formula	symmetry	case	lab value	theory	remark	result
Hf2PdNi3Al2	P3m1, no. 156	-1% [11-20] uniaxial strain	-	vdW-DF2	-	density of states within about 0.2 eV of the Fermi level 0.611 states/eV per atom
Pt4NiCd	P4/mmm, no. 123	-	-	PBEsol+SOC	-	density of states within about 0.2 eV of the Fermi level 1.007 states/eV per atom; largest spin moment on one atom 0.642 μB; largest orbital moment on one atom, in size 0.054 μB
Rh4NiFe5	P3m1, no. 156	-	-	DFT-r2SCAN	-	density of states within about 0.2 eV of the Fermi level 1.107 states/eV per atom; spin polarisation near the Fermi level -37.15 %; largest spin moment on one atom 3.108 μB
MnGaGe	P4/nmm	+3.6% biaxial strain in the (001) plane	unstrained MnGaGe (Cu2Sb type, P4/nmm): ordered moment 1.66 μB (for Mn, M(I) site)	rSCAN	-	density of states within about 0.2 eV of the Fermi level 0.539 states/eV per atom; spin polarisation near the Fermi level -30.40 %; largest spin moment on one atom 3.214 μB
Ti7Ni	Im-3m, no. 229	-	-	DFT-r2SCAN	-	density of states within about 0.2 eV of the Fermi level 1.895 states/eV per atom; shear modulus (Hill average) 32.34 GPa; Young's modulus (Hill average) 89.07 GPa; elastic constant C11 145.1 GPa; elastic constant C12 108.5 GPa; elastic constant C44 47.41 GPa
LiCa2RuO6	I4/m, no. 87	-	-	WC	-	density of states within about 0.2 eV of the Fermi level 0.453 states/eV per atom; spin polarisation near the Fermi level 39.83 %; largest spin moment on one atom 0.418 μB
Ba2Cu2BiSbF2	P4mm, no. 99	-	-	OFR2	-	density of states within about 0.2 eV of the Fermi level 0.370 states/eV per atom
TiTaFePt	F-43m, no. 216	cell parameters taken from TiTaFeCo	-	DFT (LDA)	-	density of states within about 0.2 eV of the Fermi level 1.204 states/eV per atom; mean Fermi velocity 3.497 10⁵ m/s; spin polarisation near the Fermi level 3.81 %; largest spin moment on one atom 0.931 μB
Au4Ag2Li3	C2/m	-	-	DFT-r2SCAN	-	density of states within about 0.2 eV of the Fermi level 0.236 states/eV per atom
MgCd2Hg2Te5	C2/m, no. 12	under 8 GPa pressure	-	DFT-PBEsol	-	density of states within about 0.2 eV of the Fermi level 0.387 states/eV per atom
La2SiO2	I4/mmm, no. 139	-	-	HISS+SOC	-	density of states within about 0.2 eV of the Fermi level 0.240 states/eV per atom
Sc5RuAu4	P4/mmm	-	-	DFT-HSE06	-	density of states within about 0.2 eV of the Fermi level 0.446 states/eV per atom
Sn3S5Te	P3m1	-	-	r2SCAN+D3(BJ)	-	density of states within about 0.2 eV of the Fermi level 0.164 states/eV per atom
In2GeTe4	I-4m2, no. 119	-	-	DFT-r2SCAN	-	density of states within about 0.2 eV of the Fermi level 0.531 states/eV per atom
TaMoIrRh	Pmmm	-	-	DFT-r2SCAN	-	density of states within about 0.2 eV of the Fermi level 0.743 states/eV per atom; shear modulus (Hill average) 132.8 GPa; Young's modulus (Hill average) 345.9 GPa; Poisson's ratio (Hill average) 0.302; longitudinal speed of sound in a polycrystal 5.469 km/s; transverse speed of sound in a polycrystal 2.910 km/s
PtAg3	Pm-3m, no. 221	-	-	DFT (LDA)	-	density of states within about 0.2 eV of the Fermi level 0.294 states/eV per atom; mean Fermi velocity 8.246 10⁵ m/s
ZrTaNi2Si4	P4mm	-	-	PBEsol+SOC	-	density of states within about 0.2 eV of the Fermi level 0.675 states/eV per atom; largest spin moment on one atom 0.147 μB; largest orbital moment on one atom, in size 0.015 μB
Zr5Al2C3	R-3m, no. 166	cell parameters taken from Ti5Al2C3	-	DFT-PBEsol	-	density of states within about 0.2 eV of the Fermi level 0.579 states/eV per atom
LaY3Co2In2	Cm, no. 8	+2% equibiaxial strain in (001)	-	WC	-	density of states within about 0.2 eV of the Fermi level 0.707 states/eV per atom
Ir5Pt	P4/mmm	-	-	DFT (LDA)	-	density of states within about 0.2 eV of the Fermi level 1.028 states/eV per atom
PdIn2F5	P4/mmm, no. 123	-	-	DFT-PBEsol	-	density of states within about 0.2 eV of the Fermi level 0.067 states/eV per atom
PbSiC3	R3m, no. 160	-	-	DFT (LDA)	-	density of states within about 0.2 eV of the Fermi level 0.290 states/eV per atom
FeZn6	Fm-3m, no. 225	+1% equibiaxial strain in (111)	-	EV93	-	density of states within about 0.2 eV of the Fermi level 0.252 states/eV per atom; spin polarisation near the Fermi level 44.05 %
HfMoS2Te2	P3m1	-	-	vdW-DF	doubtful: the average over energy may be far from the value at the Fermi level itself, and can even change the other way	density of states within about 0.2 eV of the Fermi level 0.347 states/eV per atom
Zr3S4Te2	P3m1, no. 156	under 4.5 GPa pressure	-	MS0	-	density of states within about 0.2 eV of the Fermi level 0.243 states/eV per atom
Fe4IrIn5	P4/mmm, no. 123	-	-	PBEsol+SOC	doubtful: the average over energy may be far from the value at the Fermi level itself, and can even change the other way	density of states within about 0.2 eV of the Fermi level 1.071 states/eV per atom
Sc4SiGe3	Cm, no. 8	-	-	r2SCAN+D3(BJ)+SOC	-	density of states within about 0.2 eV of the Fermi level 0.468 states/eV per atom
NbRuIrCu	Pmmm, no. 47	-	-	rMGGAC	-	density of states within about 0.2 eV of the Fermi level 0.894 states/eV per atom; mean Fermi velocity 2.847 10⁵ m/s
Sc4ZrFe5	P4/mmm, no. 123	under 6 GPa pressure	-	HSEsol	doubtful	density of states within about 0.2 eV of the Fermi level 0.638 states/eV per atom; spin polarisation near the Fermi level -30.31 %; largest spin moment on one atom 2.876 μB
Zr2Co3Ni	R-3m, no. 166	+0.75% equibiaxial strain in (10-10)	-	DFT (LDA)	-	density of states within about 0.2 eV of the Fermi level 1.280 states/eV per atom
Mg4Rh2PtAu	R-3m, no. 166	+1% equibiaxial strain in (0001)	-	MS0	-	density of states within about 0.2 eV of the Fermi level 0.150 states/eV per atom
Ni2W2Si3Ge	P4mm, no. 99	sheared by +1.5% between the [100] and [001] axes	-	DFT-r2SCAN	-	density of states within about 0.2 eV of the Fermi level 0.681 states/eV per atom; energy relative to the unstrained cell 0.362 meV/atom; shear stress 0.575 GPa